Simulation summary

PBEsol predicts that ZnCdGeSiO6 in #146 (uniaxially strained by +3% along [0001]) has a total energy per atom referenced to zero strain of 4.130 meV atom⁻¹ and a uniaxial normal stress (compression negative) of 3.927 GPa.
PBEsol predicts that tausonite (SrTiO3) (uniaxially strained by -2% along [001]) has a total energy per atom referenced to zero strain of 4.941 meV atom⁻¹ and a uniaxial normal stress (compression negative) of -6.649 GPa.
PET-OMat-S (machine-learned potential) gives A15 V3Ge ((001) plane strained biaxially by -4.5%, remaining dimensions unchanged) a total energy per atom referenced to zero strain of 69.59 meV atom⁻¹ and a mean in-plane stress (negative in compression) of -21.18 GPa.
PBE+D3(BJ) gives HfSnS2Se2 in #156 (biaxially strained by -1.5% in the (0001) plane) a total energy per atom referenced to zero strain of 5.001 meV atom⁻¹ and a mean in-plane stress (negative in compression) of -2.324 GPa.
PET-OMat-S+D3(BJ) (machine-learned potential) gives PbCd3Se4 in #8 (biaxially strained by +1.2% in the (100) plane) a total energy per atom referenced to zero strain of 1.530 meV atom⁻¹ and a mean in-plane stress (negative in compression) of 0.701 GPa.
SevenNet-0 (machine-learned potential) predicts that Si3Ge2Sn in #156 (biaxially strained by -1.2% in the (10-10) plane) has a total energy per atom referenced to zero strain of 2.226 meV atom⁻¹ and a mean in-plane stress (negative in compression) of -1.272 GPa.
PET-MAD-S 1.6 (machine-learned potential) predicts that an ultrathin sheet of BiSbS3 (in-plane strain: +3%, biaxial) has a total energy per atom referenced to zero strain of 12.27 meV atom⁻¹ and a mean in-plane 2D stress (positive = tensile) of 2.298 N/m.
SCAN gives K4ZnP2 in #166 (sheared by +4.5% between the [0001] and [1-100] axes) a total energy per atom referenced to zero strain of 0.974 meV atom⁻¹ and a stress in shear of 0.237 GPa.